Calculated properties

Crystal; Case; Functional; Remark; Isotropic ¹⁷⁷Hf hyperfine coupling a [MHz]; Axial ¹⁷⁷Hf hyperfine coupling b (A∥ = a + 2b) [MHz]
m-HfO2; (W_Hf–La_Hf) defect complex, charge 0, spin 1/2, about C1 symmetry, nucleus: Hf with 7 O at 2.04 to 2.39 Å, 3.47 Å from the atom with the most spin; DD-PBE0 on HSE06 geometries; "hardly checked against measurements for such a metal; the isotropic part lacks core polarization"; 6.93; 0.66